Computed values

With r2SCAN+rVV10, we obtain for the reaction Si-O + HF → Si-F + H-O of one molecule with one Si-O bond in bond-switching model of amorphous SiO2 at normal density (for one representative 1.62 Å Si–O bond, attacked Si coordinated by 4 O, leaving O by 2 Si, Si–O–Si angle 157°) (remark: this method missed its lab check on reaction energies; the glass is a bond-switching model) a ΔE_rxn (vs. free molecule + empty glass, negative = favourable) of 0.09 eV.
Calculations on the reaction Si-H* + HfCp(OMe)3 → Si-Hf(C5H5)(OMe)2* + MeOH (HfCp(OMe)3 = (cyclopentadienyl)trimethoxohafnium) on Si(100)-(2×1) with H-Si-Si-H surface dimers (one H per dimer atom) (A = 1.18 nm² per cell) with r2SCAN+rVV10 (remark: this method missed its lab check on barriers) yield a surface reaction barrier starting from the adsorbed state of 1.14 eV and an apparent activation energy relative to the separated reactants of 0.59 eV.
Calculations on sigma-9 (221)[1-10] symmetric tilt grain boundary in bcc Mo containing S (solute replacing Mo at 1.8 Å from the GB plane, coverage of 1 atom per 0.89 nm²) with r2SCAN (remark: this method missed its lab check) yield an impurity segregation energy with respect to the substitutional position in bulk Mo (negative = attractive) of -2.22 eV.
Calculations on 6.25 cat.% Al + 6.25 cat.% Sc co-doped tetragonal Hf0.5Zr0.5O2 (P42/nmc) with compensating O vacancies on 3.12% of O sites (fully relaxed, single Hf14Zr14Al2Sc2O62 SQS) with r2SCAN+rVV10 (remark: the tetragonal cell is distorted, and is tetragonal only on average) yield an effective CN of Sc of 6.0, an average bond distance of Sc to its bonded neighbors of 2.148 Å, an effective CN of O of 3.2 and an average bond distance of O to its bonded neighbors of 2.109 Å.
With HSE06 on r2SCAN geometries, we obtain for an In atom (bonded to 5 O; 2.72 Å from the defect) at interstitial H (charge -1; as a hydroxyl; nearest metals Zn at 2.1 Å, Zn at 2.3 Å, Ga at 2.3 Å, In at 2.7 Å and In at 3.0 Å) in amorphous mixed oxide of indium, gallium and zinc in the atomic proportions 2:1:1 (remark: such values missed their lab check, which had only other elements; a learned potential made the glass; it may ionize in a larger cell; metals trap two of the electrons, and in HSE06 such forms are almost never as stable as charge +1; the sign means little, as η is near 1) a C_Q(¹¹⁵In) of -46 MHz.
Calculations on the process GaH(NH2)(g) + e⁻ → Ga(NH2)(g) + H⁺(g) + 2e⁻ with PBE0-D3(BJ)//ωB97X-D3(BJ) (remark: not checked against measurements) yield a thermochemical reaction threshold ΔE(0 K) of 14.94 eV.
With LAK on r2SCAN geometries, we obtain for an O atom (bonded to 4 In; to 3 In without the defect; 3.07 Å from the defect) at an O vacancy holding one H (charge +1; as H on metal; the missing O was bonded to 1 In, 1 Ga and 2 Zn; nearest metals Zn at 1.6 Å, In at 2.2 Å, Zn at 2.6 Å, Ga at 3.1 Å and In at 3.4 Å) in a-InGaZnO4 cooled at a rate of 270 × 10¹² K/s (remark: such values missed their lab check; a learned potential made the glass; includes a lasting rearrangement of the glass) a nuclear quadrupole coupling constant C_Q of ¹⁷O of 2.85 MHz.
With optB88-vdW//rev-vdW-DF2, we obtain for the reaction MoH2Cp2* → MoHCp2* + H* on Si-terminated tetragonal MoSi2(112) precovered with 15.7 Si per nm² (in-plane cell area 1.65 nm²) (remark: the same calculation in rev-vdW-DF2 missed its lab check on clean surfaces' barriers; the surface itself rearranges; the layer rearranges into a lower form than its reference; an adsorbed state may be short-lived; the barrier may be far too high, as the path may not begin at the reactant's lowest pose; the search may have missed a lower arrangement of the layer; the layer is metastable) an activation energy from the adsorbed reactant of 1.70 eV.